HSE06 gives Os2SbP7 [P1] a calculated E_gap of 1.02 eV.
r2SCAN gives Mg5InGa6Al3Te20 [#5] an E_f of -0.63 eV atom⁻¹.
the study of doping limits (r²SCAN, against HSE06's band edges) predicts that ordered Sr0.5Ca0.5O2 [#14] has a lowest Fermi level attainable by p-type doping, referenced to the VBM of -0.23 eV and an n-type dopability limit below the conduction-band minimum (CBM) of 3.00 eV.
r2SCAN predicts that Mn2GaO6 [#62] has a calculated E_gap of 0.00 eV.
a calculation of effective masses (r²SCAN on HSE06's structure, without spin-orbit coupling) gives BaCaHfO4 [#62] a splitting between the spin-up and spin-down conduction band minima of 0.00 eV, an energy separation to the next conduction band at the CBM of 0.09 eV, a minimum splitting between the top two valence bands near the VBM of 0.00 eV, a hole effective mass in the lightest direction of 3.38 m_e, an effective hole mass mh* along the direction of largest mass of 13.31 m_e and an absolute VBM offset between spin channels of 0.00 eV.
r2SCAN gives CsTa13GaBi4 [P2/m] a mass per unit volume of 12.30 g/cm³, an energy relative to competing phases of 67 meV per atom, a crystal binding energy relative to isolated atoms of 6.16 eV atom⁻¹ and an electronic DOS g(EF) of 0.81 per eV per atom.
r2SCAN predicts that Zr2ZnSi2 [#59] has an E_f of -0.63 eV atom⁻¹.
r2SCAN gives CdAlAsS [#31] an average volume per atom of 23.8 Å³ per atom.
r²SCAN, harmonic gives Al2Cr3O12 [#148] a minimum optical phonon frequency at q = 0 (r2SCAN, imaginary given as negative) of 49 cm-1, a max. phonon frequency at q = 0 (r2SCAN, without NAC) of 1082 cm-1, a lowest r2SCAN vibrational frequency among modes that double the unit cell (negative for an imaginary mode) of 43 cm-1, a r²SCAN minimum phonon frequency (negative if imaginary, otherwise set to 0) of 0 cm-1, a phonon cutoff frequency from r2SCAN of 1088 cm-1 and an avg. phonon freq. (DFT, r2SCAN) of 456 cm-1.
r2SCAN gives ordered Sr0.2Ca0.8O [#12] an average volume per atom of 14.5 Å³ per atom.
r2SCAN gives Th2CoSi3 [#191] a mass per unit volume of 8.51 g/cm³, an energy relative to competing phases of -36 meV per atom, a crystal binding energy relative to isolated atoms of 5.89 eV atom⁻¹ and an electronic DOS g(EF) of 0.30 per eV per atom.
r²SCAN+U gives a neutral vacancy on the nickel sublattice in MgNi4O5 [#194] (in the nickel-rich limit) a defect formation enthalpy ΔHf of 3.56 eV.
r2SCAN gives Mn8AlSi7N16 [P-4] an average volume per atom of 10.6 Å³ per atom.
r²SCAN+rVV10 gives CsSc6Sb2Te7 [#162] a rigidity modulus of 11 GPa and an E of 28 GPa.
r²SCAN+rVV10 gives Na2ZnH2Te [Pmmn] a calculated Eg (direct) of 3.12 eV.
HSE06 predicts that KGdHfO4 [P-421m] has a calculated E_gap of 5.27 eV.
r²SCAN+rVV10 gives 1T-PtS2 a magnetic moment of 0.00 μB/atom.
r²SCAN+D4 predicts that LiSb5Te2 [#166] has a magnetic moment of 0.00 μB/atom.
r2SCAN predicts that the KPdNb7O19 (010) surface [#7] has an IP of 6.09 eV.
r²SCANh gives GdAg24InAl6F48 [#2] a calculated E_gap of 2.76 eV.
r2SCAN gives LiAlS2 [#122] an E_f of -1.47 eV atom⁻¹.
r²SCAN+rVV10 predicts that Ca(HSO4)2 [#2] has a bulk modulus B0 of 22 GPa.
r2SCAN predicts that the (110) surface of CuInSi2P4 [I-4] has a surface energy per unit area of 1.11 J/m^2.
r²SCAN+rVV10 gives Sr2Pt [#225] an E_f of -0.67 eV atom⁻¹.